DFT results

Calculations on Ta9SnPb2 in #12 with r²SCAN yield a transverse speed of sound in a polycrystal of 1.791 km/s and an elastic Debye temperature of 225.7 K.
With PET-OMAD-S (machine-learned potential), we obtain for La4Ru4Si3Ge in #107 a transverse speed of sound in a polycrystal of 2.261 km/s and an elastic Debye temperature of 272.1 K.
With MACE-MPA-0 (machine-learned potential), we obtain for Ta3Ir6Cu2Au in #71 a transverse speed of sound in a polycrystal of 2.412 km/s and an elastic Debye temperature of 326.3 K.
With SevenNet-0 (machine-learned potential), we obtain for Be2Zn3CdTe6 in #1 a transverse speed of sound in a polycrystal of 1.663 km/s and an elastic Debye temperature of 183.3 K.
With PBEsol, we obtain for CoGe4 in #68 a transverse speed of sound in a polycrystal of 2.807 km/s and an elastic Debye temperature of 369.3 K.
Calculations on MgScInS4 in #74 with PBEsol yield a transverse speed of sound in a polycrystal of 2.787 km/s and an elastic Debye temperature of 335.3 K.
Calculations on BaRaZrSnO6 in #216 with PET-MAD-S 1.6 (machine-learned potential) yield a transverse speed of sound in a polycrystal of 3.530 km/s and an elastic Debye temperature of 474.5 K.
With LDA, we obtain for Al3P2As in #119 a transverse speed of sound in a polycrystal of 4.024 km/s and an elastic Debye temperature of 484.8 K.